Simulation summary

Compound, Symmetry, Case, Functional, Remark, Ionization potential [eV]
Sr2MgSb2, Cmc21, "(100) surface, 9.5 Å film", HISS, -, 4.05
PtPdSe4, "C2/m, #12", "2D slab, 1 layer", r²SCAN+D3(BJ), -, 5.80
Cd5HgTe6, "C2, #5", "(100) face, 20.7 Å film", TM, -, 5.16
Ca2CrNbO6, P21/c, "(010) surface, 8.2 Å film", DFT (PBEsol), not the ground state, 4.11